First-principles data

CuFeF5 [P-1] was studied in r²SCAN+U, where its field gradient Vzz (Cu) equals -17.0 ×10²¹ V/m², its field gradient's asymmetry (Cu) equals 0.07, its quadrupole coupling size (Cu) equals 90.3 MHz, its highest NQR line (Cu) equals 45.2 MHz, its field gradient Vzz (Fe) equals -1.06 ×10²¹ V/m² and its field gradient's asymmetry (Fe) equals 0.74.
Within r²SCAN+rVV10, ScI3 [R-3] is found to have a field gradient Vzz (Sc) of -0.25 ×10²¹ V/m², a field gradient's asymmetry (Sc) of 0.00, a quadrupole coupling size (Sc) of 1.33 MHz, a highest NQR line (Sc) of 0.285 MHz, a field gradient Vzz (I) of -19.9 ×10²¹ V/m² and a field gradient's asymmetry (I) of 0.18.